With DFT (PBEsol), we obtain for MgCoGeO4 (Imma) a highest spin magnetic moment among all atomic sites of 2.306 Bohr magnetons.
Calculations on CrTaO4 (I41md) with r2SCAN meta-GGA yield a highest spin magnetic moment among all atomic sites of 2.418 Bohr magnetons.
Calculations on Li8SbAsV2O12 (C2) with DFT (PBE) (remark: not the ground state) yield a highest spin magnetic moment among all atomic sites of 1.375 Bohr magnetons.
With DFT (PBE), we obtain for a neutral vacant Al site (next to 3 As and 1 P) in In2Al2P3As (R3m) (32-atom cell) a highest spin magnetic moment among all atomic sites of 0.121 Bohr magnetons.
Calculations on MnNiTi2O6 (R3) with DFT (PBE) yield a highest spin magnetic moment among all atomic sites of 3.775 Bohr magnetons.
With DFT-LDA, we obtain for S replacing Cl in B2 potassium chloride (Pm-3m) (1 in 16) (remark: doubtful: differences from other cells or methods may come from unequal k-meshes, smearings or other settings) a highest spin magnetic moment among all atomic sites of 0.855 Bohr magnetons.
With vdW-DF, we obtain for a freestanding sheet of brucite-type H2FeO2 (3 layers) a highest spin magnetic moment among all atomic sites of 3.657 Bohr magnetons.
With PBE+D3, we obtain for neutral interstitial B in B4NP3 (Pmm2) (32-atom cell) a highest spin magnetic moment among all atomic sites of 0.414 Bohr magnetons.